{"formula": "In2SnTe", "sg": "#160", "case": "neutral Te vacancy (VTe), Te-rich", "xc": "r²SCAN+rVV10", "ΔEf [eV]": 2.05}
{"formula": "PdGeS", "sg": "#29", "case": "neutral S vacancy (VS), S-rich", "xc": "r²SCAN+rVV10", "ΔEf [eV]": 2.80}